AgAlZr (P$\bar{6}$m2, no. 187) by DFT (PBEsol) -> ΔH$_{f}$ -0.3 eV atom⁻¹
GaNbO$_{4}$ (P2/c, no. 13) by DFT (r2SCAN) -> Voigt–Reuss–Hill shear modulus 83.55 GPa, modulus of elasticity (Hill average) 222.0 GPa, ν (Hill average) 0.329, polycrystalline longitudinal sound velocity 7.451 km s⁻¹, speed of sound (shear waves, polycrystal) 3.765 km s⁻¹, Debye temperature Θ$_{D}$ from the average sound velocity 571.3 K
Ga$_{3}$In$_{5}$Se$_{4}$Te$_{4}$ (Cm, no. 8), free-standing 2D crystal, number of layers: 1 by HSE06+D3(BJ) (remark: doubtful) -> CBM depth below vacuum 4.0 eV
AlIrMgRh (F$\bar{4}$3m, no. 216) by DFT (PBEsol) (remark: without LO-TO splitting) -> highest Γ-point phonon frequency 358 cm^-1
FrH$_{3}$K$_{2}$ (P$\bar{3}$m1, no. 164) by hybrid DFT (HSE06) -> ΔH$_{f}$ -0.2 eV atom⁻¹
Al$_{2}$AuGaLa (Imm2, no. 44) by PET-OMat-S (machine-learned potential) -> Voigt–Reuss–Hill shear modulus 41.00 GPa, modulus of elasticity (Hill average) 105.2 GPa, ν (Hill average) 0.282, polycrystalline longitudinal sound velocity 4.316 km s⁻¹, speed of sound (shear waves, polycrystal) 2.377 km s⁻¹, Debye temperature Θ$_{D}$ from the average sound velocity 285.8 K
Ag$_{2}$GeHgSSe$_{3}$ (010) (Cm, no. 8), 4.1-Å-thick slab by hybrid DFT (HSE06) -> calculated VBM–CBM gap 2.8 eV
Al$_{3}$Ru$_{2}$Zn (P4/mmm, no. 123) by PET-MAD-S 1.6 (machine-learned potential) -> V/N 14 Å3/atom
NbIrNi4 (F-43m) by AM05 -> electronic density of states near the Fermi level (within about 0.4 eV) 1.146 states/eV per atom
C$_{2}$Hf$_{4}$N$_{3}$Zr (C2/m, no. 12) by DFT (PBEsol) -> ΔH$_{f}$ -1.6 eV atom⁻¹
Ga$_{9}$Ni$_{2}$Sr (P6/mmm, no. 191), Pb atom occupying a Ga lattice site (Pb$_{\mathrm{Ga}}$) (2-fold site), 1-in-18 replacement by DFT (r2SCAN) (remark: doubtful: the cell's symmetry or starting geometry may have kept it from a lower structure) -> doped-site bond distance d$_{avg}$, averaged over the 2 nearest neighbours 2.476 angstrom
CrN$_{2}$ (P6$_{3}$/mmc, no. 194), vanadium atom occupying a Cr lattice site, 1-in-18 replacement by MACE-MPA-0 (machine-learned potential) -> substitution energy -1.7 eV
GaNiPd (P4/nmm, no. 129), Zn atom occupying a Ga lattice site (Zn$_{\mathrm{Ga}}$), 1-in-8 replacement by hybrid DFT (HSE06) -> substitution energy 1.1 eV
Br$_{3}$FrMn (10$\bar{1}$0) (P6$_{3}$/mmc, no. 194), 6.6-Å-thick slab by DFT (PBEsol) (remark: not the ground state) -> CBM depth below vacuum 3.3 eV
Br$_{3}$CaCs (100) (Cmcm, no. 63), 8.6-Å-thick slab by vdW-DF3-opt1 (remark: doubtful: it includes the strain energy of another functional's geometry) -> surface energy σ 0.4 J/m2
NbReS$_{2}$Te$_{2}$ (110) (Imm2, no. 44), 15.3-Å-thick slab by DFT (PBEsol) -> E$_{vac}$ − E$_{F}$ 4.8 eV
Ni$_{4}$P$_{2}$Zr (001) (P4$_{2}$/mnm, no. 136), 7.1-Å-thick slab by r2SCAN+rVV10 (remark: doubtful: it includes the strain energy of another functional's geometry) -> surface energy σ 2.4 J/m2
Ta6WC7 (C2/m), neutral C vacancy (site 3 of 4), 56-atom cell, from the pure elements by hybrid DFT (HSE06) (remark: doubtful: it includes the strain energy of another functional's geometry) -> energy of formation 0.2 eV
AsBa$_{2}$GaSn (100) (P2$_{1}$/m, no. 11), 22.6-Å-thick slab by DFT (PBEsol) -> calculated VBM–CBM gap 0.0 eV
TaCrB4 (P6/mmm), Ti substituting for Cr, 1 in 4 by DFT (PBEsol) -> substitution energy -2.2 eV
O$_{10}$Ti$_{3}$Zn$_{2}$Zr (Cm, no. 8) by hybrid DFT (HSE06) -> calculated VBM–CBM gap 4.4 eV
CO$_{2}$Ti$_{6}$ (Pnnm, no. 58) by DFT (r2SCAN) -> unit-cell edge length a 4.770 angstrom, cell length b 5.207 angstrom, c lattice constant 8.973 angstrom
Ag$_{5}$PdSn$_{2}$ (P3m1, no. 156), neutral Sn self-interstitial (Sn$_{\mathrm{i}}$), vs. pure elements, 32 atoms/cell by DFT (r2SCAN) (remark: doubtful: it includes the strain energy of another functional's geometry) -> energy of formation 2.9 eV
Cr$_{3}$Pd (Pm$\bar{3}$n, no. 223) by DFT (PBEsol) -> ΔH$_{f}$ 0.2 eV atom⁻¹
SnSr$_{2}$Te$_{3}$ (C2/c, no. 15) by PET-MAD-S 1.6 (machine-learned potential) -> ΔH$_{f}$ -1.4 eV atom⁻¹
Al$_{2}$CuNi$_{3}$ (Cmmm, no. 65), neutral missing Ni atom (V$_{\mathrm{Ni}}$) (next to 4 Al, 4 Cu and 4 Ni), 36-atom supercell by DFT (r2SCAN) -> electronic density of states near the Fermi level (within about 0.4 eV) 0.453 states/eV per atom
MnN (110) (I4/m, no. 87), 5.3-Å-thick slab by DFT (PBEsol) -> electronic density of states near the Fermi level (within about 0.2 eV) 0.912 states/eV per atom
FeO$_{4}$Se (Pmn2$_{1}$, no. 31) by PET-OMat-S (machine-learned potential) (remark: not the ground state) -> V/N 13 Å3/atom
IrRh3 (Pmmm), neutral Ir-on-Rh antisite (next to 2 Ir and 10 Rh), 32-atom cell, Ir-rich by r2SCAN+D3(BJ)-ATM -> energy of formation 0.0 eV
MgSc4Cu5 (P4/mmm), neutral Mg vacancy, 40-atom cell by DFT (LDA) -> electronic density of states near the Fermi level (within about 0.4 eV) 0.825 states/eV per atom
FeNiO$_{6}$Sr$_{2}$ (Fm$\bar{3}$m, no. 225), neutral missing O atom (V$_{\mathrm{O}}$), 40-atom supercell by hybrid DFT (HSE06) (remark: doubtful) -> electronic density of states near the Fermi level (within about 0.4 eV) 0.087 states/eV per atom, spin polarization near E$_{F}$ 90.81 %, total magnetization of the cell 18 μ_B
Al$_{3}$Zn$_{4}$ (0001) (P6$_{3}$/m, no. 176), 6.9-Å-thick slab by DFT (r2SCAN) -> E$_{vac}$ − E$_{F}$ 4.2 eV